First-principles data

## triclinic LiCo₈O₁₆ in P1
r2SCAN+U results
mean Bader basin volume (Li): 3.2 Å³
mean Bader basin volume (Co): 6.8 Å³
mean Bader basin volume (O): 12.6 Å³

## tetragonal Cs₂NbSeBr₅ in I4mm
r2SCAN+rVV10 results
field gradient Vzz (Cs): -2.61 ×10²¹ V/m²
field gradient's asymmetry (Cs): 0.18
quadrupole coupling size (Cs): 0.216 MHz
highest NQR line (Cs): 0.046 MHz
field gradient Vzz (Nb): -9.35 ×10²¹ V/m²
field gradient's asymmetry (Nb): 0.00

## Ti3Fe2Sn3 in P-62m
r²SCAN results
mean Bader charge (Ti): 1.18 e
mean Bader charge (Fe): -0.87 e
mean Bader charge (Sn): -0.60 e

## ScPd2Ga2Sn in P-3m1
r²SCAN results
plasma frequency: 5.53 eV
rms Fermi velocity: 6.77 ×10⁵ m/s
resistivity times mean free path: 11.7 ×10⁻¹⁶ Ω m²
lowest plasma frequency: 5.05 eV
highest plasma frequency: 6.37 eV
resistivity times mean free path along best axis: 9.24 ×10⁻¹⁶ Ω m²

## Ca2Ni2Zn3 in C2/m
r²SCAN results
elastic constant (C11): 86.5 GPa
elastic constant (C12): 34.8 GPa
elastic constant (C13): 36.1 GPa
elastic constant (C22): 126 GPa
elastic constant (C23): 75.8 GPa
elastic constant (C33): 112 GPa

## α-ThSi2-type LaSi₂ in I4₁/amd
r²SCAN results
plasma frequency: 4.86 eV
rms Fermi velocity: 6.68 ×10⁵ m/s
resistivity times mean free path: 15.0 ×10⁻¹⁶ Ω m²
lowest plasma frequency: 4.56 eV
highest plasma frequency: 5.01 eV
resistivity times mean free path along best axis: 14.1 ×10⁻¹⁶ Ω m²

## LaPd5Al2 in Immm
r²SCAN results
nearest neighbours (Pd–Al): 2.40 Å
nearest neighbours (La–Pd): 3.25 Å

## orthorhombic Mg₂Hf₃Ag₂ in Cmmm
r²SCAN results
resistivity times mean free path along worst axis: 32.7 ×10⁻¹⁶ Ω m²

## monoclinic Mg₂ZnN₂ in C2/m
r²SCAN results
r2SCAN gap without the coupling: 1.06 eV

## monoclinic NaGdP₄O₁₂ in P2₁/c, 155Gd Mössbauer parameters
r²SCAN results
isomer shift against a source in SmPd3 (Gd): 0.62 mm/s
quadrupole coupling (Gd): 4.88 mm/s
field gradient Vzz (Gd): 11.1 ×10²¹ V/m²
field gradient's asymmetry (Gd): 0.64

## orthorhombic AgAlTeS in I2₁2₁2₁
r2SCAN with spin–orbit coupling results
valence spin splitting: 0.00 meV
valence spin splitting coefficient α: 0.18 eV Å
conduction spin splitting: 0.00 meV

## rhombohedral CoNi₃Cu in R3m
r²SCAN results
quadrupole coupling size (Cu): 1.06 MHz
highest NQR line (Cu): 0.529 MHz

## TbRhIn in P-62m
r²SCAN results
absorption of a small sphere in water (400 to 700 nm): 16 μm²/μm³
absorption of a small sphere in water (700 to 1350 nm): 6.4 μm²/μm³

## triclinic C₁₆H₁₅N₃O₂ in P-1
r2SCAN+rVV10 results
nearest neighbours (H–N): 1.03 Å
nearest neighbours (C–H): 1.08 Å
nearest neighbours (C–O): 1.22 Å
nearest neighbours (C–N): 1.33 Å
nearest neighbours (C–C): 1.37 Å

## rhombohedral V₃Ru₄Ge in R-3m
r²SCAN results
unscreened plasma energy of free electrons: 3.05 eV
least unscreened plasma energy over polarisations: 2.18 eV
lowest plasmon: 18.05 eV
sunlight absorbed by an opaque piece: 39 %
daylight through a 10 nm film: 9 %
width of hyperbolic range: 0.00 eV

## tetragonal Pd₁₅PtIn₄ in P4/mmm
r²SCAN results
unscreened plasma energy of free electrons: 3.79 eV
least unscreened plasma energy over polarisations: 3.11 eV
plasmonic quality −ε1/ε2 at 633 nm: 0.27
sunlight absorbed by an opaque piece: 33 %
daylight through a 10 nm film: 21 %
width of hyperbolic range: 0.00 eV